| Formula | Symmetry | Theory | Mean Bader effective charge QB of Rb [e] | Mean Bader effective charge QB of Hf [e] | Mean Bader effective charge QB of S [e] |
|---|---|---|---|---|---|
| Rb5HfS4 | Pmmn | r2SCAN+rVV10 | 0.75 | 2.10 | -1.38 |